Simulation summary

Compound; System; Functional; Remark; Isotropic component of the aluminum-27 hyperfine interaction [MHz]; b(²⁷Al) = (A_∥ − A_iso)/2 [MHz]
alpha-Al2O3; Cl dopant on an O site paired with a N dopant on an O site, charge +1, spin 1/2, about C1 symmetry, nucleus: Al with 5 O at 1.87 to 1.99 Å and 1 N at 1.93 Å, 1.93 Å from the atom with the most spin; PBEsol on HSE06 geometries; the isotropic part lacks core polarization; -16.8; 1.15
AlN; C dopant on a N site paired with a Zr dopant on an Al site, charge +1, spin 1/2, about C3v symmetry, nucleus: Al with 3 N at 1.87 to 1.89 Å and 1 C at 1.97 Å, 1.97 Å from the atom with the most spin, mean of 3 alike; HSE06 hybrid DFT; the isotropic part lacks core polarization; -23.1; 1.79